compound  symmetry  case  functional  result
Co4Ag5Cu3  P3m1  -  PBEsol+DMFT  highest long-lived on-site d-electron moment in the paramagnetic (PM) phase 1.222 μ_B; highest instantaneous on-site magnetic moment of the d electrons 1.731 μ_B
TlMnAlF6  P312  -  PBEsol+DMFT  highest long-lived on-site d-electron moment in the paramagnetic (PM) phase 4.920 μ_B; highest instantaneous on-site magnetic moment of the d electrons 4.928 μ_B
Sc2VIr5B2  P4/mbm  -  PBEsol+DMFT  highest long-lived on-site d-electron moment in the paramagnetic (PM) phase 0.746 μ_B; highest instantaneous on-site magnetic moment of the d electrons 1.918 μ_B
Zr2PdSb3  P-4m2  -  PBEsol+DMFT  highest long-lived on-site d-electron moment in the paramagnetic (PM) phase 0.000 μ_B; highest instantaneous on-site magnetic moment of the d electrons 0.754 μ_B; effective mass enhancement 1.007
CdPd3O4  Pm-3n  neutral Cd vacancy, 32-atom cell  PBEsol+DMFT  highest long-lived on-site d-electron moment in the paramagnetic (PM) phase 0.107 μ_B; highest instantaneous on-site magnetic moment of the d electrons 0.963 μ_B
RhMnSe4  P-1  -  PBEsol+DMFT  highest long-lived on-site d-electron moment in the paramagnetic (PM) phase 3.099 μ_B; highest instantaneous on-site magnetic moment of the d electrons 3.347 μ_B
CaV2O5  P21/m  Li substituting for Ca, 1 in 4  PBEsol+DMFT  highest long-lived on-site d-electron moment in the paramagnetic (PM) phase 0.990 μ_B; highest instantaneous on-site magnetic moment of the d electrons 1.584 μ_B
SrVZnF6  P312  -  PBEsol+DMFT  highest long-lived on-site d-electron moment in the paramagnetic (PM) phase 2.994 μ_B; highest instantaneous on-site magnetic moment of the d electrons 3.019 μ_B